First-principles data

Within PBEsol, monoclinic Al$_{2}$As$_{3}$Ga$_{6}$P$_{4}$Sb [Cm] is found to have a formation energy of -0.33 eV/atom.
Within B1WC, monoclinic Ca$_{4}$O$_{16}$PbY$_{7}$ [C2/m] (long dopant–dopant distance) is found to have a calculated widest gap near the Fermi level of 2.880 eV and a calculated gap between filled and empty levels of 2.880 eV.
Within HSE06, Se substituting for I in ThPbI6 [P-31c] (1 in 24) is found to have a calculated widest gap near the Fermi level of 1.523 eV, a calculated gap between filled and empty levels of 1.304 eV, a net spin moment of the cell of 1 μB and a largest spin moment on one atom of 0.528 μB.
Within PBEsol+DMFT, a neutral iron-site vacancy in tetragonal B$_{2}$Fe$_{2}$N$_{3}$Y$_{3}$ [I4/mmm] (supercell of 50 atoms) is found to have a largest lasting moment of a d shell in the paramagnet of 1.414 μB and a largest instantaneous moment of a d shell of 2.201 μB.
Within r²SCAN, a neutral magnesium-site vacancy (site 2 of 2) in orthorhombic AuMg$_{2}$ [Pnma] (supercell of 24 atoms) is found to have a mean outward shift of the defect site's first shell of neighbours of -0.072 Å and a largest shift of a host atom of 0.510 Å.
Within PBEsol, monoclinic ordered Ta$_{0.25}$Nb$_{1.75}$C [Cm] (pair arrangement: intermediate) (remark: doubtful: the cells may differ in a second way, such as a distortion that only some of them made, so their differences needn't come from the stated change) is found to have an interaction energy of the pair (negative for attraction) of -0.070 eV.
Ba2PbF6 [Immm] was studied in PBEsol+D3(BJ), where its calculated band gap equals 4.82 eV.
Within PBEsol, a slab model of the (001) surface of InO$_{4}$V (~7 Å thick, outermost O replaced by Se) is found to have a net magnetic moment of 0.11 μB/atom.
Within r²SCAN, Ba substituting for La (8-fold site) in La4CuO7 [C2/m] (1 in 12) is found to have a lattice constant a of 13.59 Å, a lattice constant b of 4.025 Å, a lattice constant c of 9.312 Å, a mean distance from the doped site to its 8 nearest neighbours of 2.748 Å and a change in volume per atom of 1.930 %.
Within HSE06, an iron substitutional on tungsten in D019 Ir$_{3}$W (sublattice concentration 1/6) (remark: doubtful: it includes the strain energy of another functional's geometry) is found to have a substitution energy of 0.07 eV.
Within HISS, the (010) surface of Mn2Co3Si [Cmmm] (17.9 Å film) (remark: doubtful: it includes the strain energy of another functional's geometry) is found to have a surface energy of 1.50 J/m2.
A (101) film of Mg5PdAg4 (about 13 Å thick ({510} on the underlying cubic axes), with Au for the outermost Ag) was studied in PBEsol, where its work function equals 3.88 eV.
A phosphorus substitutional on oxygen in orthorhombic AgO$_{2}$Rb [Cmcm] (sublattice concentration 1/16) was studied in PBEsol, where its net spin moment of the cell equals 1 μB and its largest spin moment on one atom equals 0.404 μB.
Within MACE-MPA-0 (machine-learned potential), a neutral zinc-site vacancy (site 1 of 4) in orthorhombic Cd$_{4}$Se$_{7}$TeZn$_{4}$ [Pmm2] (32-atom supercell, referenced to the pure elements) is found to have a formation energy of 1.91 eV.
A neutral copper-site vacancy (site 2 of 3) in monoclinic Cu$_{3}$Ni [C2/m] (supercell of 32 atoms) was studied in r²SCAN (remark: doubtful: the average over energy may be far from the value at the Fermi level itself, and can even change the other way), where its density of states within about 0.4 eV of the Fermi level equals 0.545 states/eV per atom.
Within GAM, Ge substituting for Ga in Cu2InGaSe4 [I-42m] (1 in 4) is found to have a substitution energy of 1.24 eV.
the (1 1 0) tetragonal Pt$_{2}$Ta surface [I4/mmm] (4.8 Å thick) was studied in HSE03+SOC, where its density of states within about 0.2 eV of the Fermi level equals 0.592 states/eV per atom.
Within HSE06, tetragonal Au$_{2}$MgY [P4/mmm] (remark: doubtful) is found to have a density of states within about 0.2 eV of the Fermi level of 0.375 states/eV per atom and a mean Fermi velocity of 9.411 10⁵ m/s.
Within PBEsol, the (0 0 1) orthorhombic EuI$_{2}$ surface [Pbca] (8.1 Å thick) is found to have an ionization energy of 2.94 eV.
Within mTASK, a two-dimensional structure of triclinic I$_{2}$NbSSe [P$\bar{1}$] (2 monolayers) is found to have an ionization energy of 5.32 eV.
orthorhombic AgBaPdZn$_{2}$ [F222] was studied in PBEsol, where its elastic Debye temperature equals 161.5 K.
Within r²SCAN, a neutral Ge-on-Si antisite (site 2 of 2) in Pt2Pd4GeSi2 [P1] (27-atom cell) is found to have a mean outward shift of the defect site's first shell of neighbours of 0.042 Å and a largest shift of a host atom of 0.060 Å.
Within r2SCAN+D3(BJ), a two-dimensional structure of monoclinic Cl$_{2}$Se$_{2}$Zr [C2/m] (2 monolayers) is found to have a calculated smallest direct gap of 1.552 eV.
Within SevenNet-l3i5 (machine-learned potential), cubic AgAuSn [F$\bar{4}$3m] is found to have a lowest optical phonon at the zone centre (negative if imaginary) of 81.22 cm⁻¹.
Within HSE06, the (11-20) surface of In3AlAs4 [P3m1] (6.3 Å film) is found to have a mean distance to the nearest neighbour of 2.555 Å, a distance between the film's outermost nuclei of 4.809 Å and a shortest distance between two atoms of 2.413 Å.
A bromine substitutional on tellurium in orthorhombic Cd$_{7}$S$_{3}$Se$_{2}$Te$_{2}$ [Imm2] (sublattice concentration 1/4) was studied in HSE06, where its calculated widest gap near the Fermi level equals 0.850 eV and its calculated gap between filled and empty levels equals 0.000 eV.
A neutral antimony-site vacancy (site 4 of 4) in trigonal Bi$_{2}$Sb$_{4}$Te$_{9}$ [P3m1] (45-atom supercell, referenced to the pure elements) was studied in LDA (remark: doubtful: it includes the strain energy of another functional's geometry), where its formation energy equals 2.09 eV.
Within r²SCAN, a neutral zinc self-interstitial in monoclinic ordered Mg$_{0.75}$Zn$_{0.25}$O [C2/m] (supercell of 32 atoms) is found to have a largest shift of a host atom of 0.301 Å.
Within MACE-MPA-0 (machine-learned potential), the (0 0 1) monoclinic MnNi$_{5}$Pt$_{6}$ surface [P2/m] (19.4 Å thick) is found to have a surface energy of 1.67 J/m2.
An arsenic substitutional on sulfur (site 4 of 4) in a sheet of Mo$_{4}$S$_{4}$Se$_{6}$W (with 25% arsenic) was studied in HISS (remark: doubtful: the k-mesh, or the interpolation on it, may be too coarse), where its calculated gap between filled and empty levels equals 0.000 eV.
Within PBEsol, cubic AtBa$_{2}$NaO$_{6}$ [Fm$\bar{3}$m] (remark: doubtful) is found to have a hole mass (harmonic mean over directions) of 1.552 m_e.
Within rVV10, Ga4Se3S [C2/m] is found to have a mean electron effective mass of 0.10 m_e.